{"formula": "titanium niobium silicide TiNbSi4", "sg": "F222, no. 22", "case": "Ti-site Zr, 16.7% Zr", "xc": "LDA", "density of states within about 0.4 eV of the Fermi energy [states/eV per atom]": 0.281}
{"formula": "(001) rock-salt ZrN surface", "sg": "Fm-3m, no. 225", "case": "20.5 Å film", "xc": "PBEsol", "surface energy per unit area [J/m2]": 1.58}
{"formula": "2H-WTe2", "sg": "P6_3/mmc, no. 194", "case": "nanosheet, 1 layer", "xc": "SCAN", "E_vac − E_VBM [eV]": 4.78}
{"formula": "SnHfS2Se2", "sg": "Pm, no. 6", "case": "nanosheet, 1 layer", "xc": "HSE06", "remark": "doubtful", "E_vac − E_VBM [eV]": 6.23}
{"formula": "cesium copper oxide CsCuO", "sg": "Cmcm, no. 63", "case": "O-site F, 12.5% F", "xc": "r²SCAN+D4", "net spin magnetic moment per cell [μ_B]": 1, "max. atomic spin moment ms [μ_B]": 0.216}
{"formula": "MoP4", "sg": "C2/c", "case": "(001) surface, 10.8 Å film", "xc": "PBEsol", "density of states within about 0.2 eV of the Fermi energy [states/eV per atom]": 0.297}
{"formula": "Ga2Te2ClI", "sg": "P2/m", "case": "sheet, 4 layers", "xc": "LDA", "hole effective mass (harmonic mean over directions) [m_0]": 0.424}
{"formula": "sodium bismuth sulfide NaBiS2", "sg": "R-3m, no. 166", "case": "(11-20) facet, 4.0 Å film", "xc": "HSE06@PBE", "E_vac − E_VBM [eV]": 5.37}
{"formula": "(110) fluorite-type CuAl2 surface", "case": "6.1 Å film", "xc": "PBEsol", "surface energy per unit area [J/m2]": 1.43}
{"formula": "(10-10) hcp Co surface", "sg": "P6_3/mmc, no. 194", "case": "6.5 Å film", "xc": "PBEsol", "electron work function [eV]": 3.75, "experiment": "Co (P63/mmc): work function 5 eV (approximate mid-value of reported values)"}
{"formula": "SbInSeTe2", "sg": "R3m", "case": "sheet, 1 layer", "xc": "r²SCAN+D3(BJ)", "remark": "doubtful", "electron affinity χ [eV]": 4.24}
{"formula": "ScH2Cl", "sg": "P6/mmm", "case": "(11-20) surface, 5.4 Å film", "xc": "LDA", "E_vac − E_VBM [eV]": 4.49}